Simulation summary

At the r²SCANh, of the electrons alone, at long wavelengths level, tetragonal ordered AlAs<sub>0.5</sub>P<sub>0.5</sub> (P-4m2) shows a linear birefringence of 0.004 and an optical index n of 2.735.